First-principles data

Q: What does r²SCAN with HSE06 band edges give for an oxygen vacancy (VO) in CaZnO2 in Pna2_1 (4a site at x = 0.1, y = 0.14, z = 0.45, growth conditions giving the lowest defect formation energy) (remark: further charges may be stable)?
A: The E_form at the VBM (q = +2) is -2.73 eV, the E_form at the VBM (q = +1) is -0.63 eV and the E_form at the VBM (q = 0) is 1.66 eV.

Q: What does r2SCAN give for a dilute Pd solute in B20 CoSi in P213 (remark: it replaces Co)?
A: The change in volume on solute incorporation is 6.3 Å³ per solute atom.